Simulation summary

Sr4Sb4BiP3 (I4mm); GGA-PBEsol (remark: doubtful: the cell and its end members may not have kept one structure); alloy formation enthalpy from the P4/nmm parent compounds SrSbP and SrSbBi: 33.09 meV per atom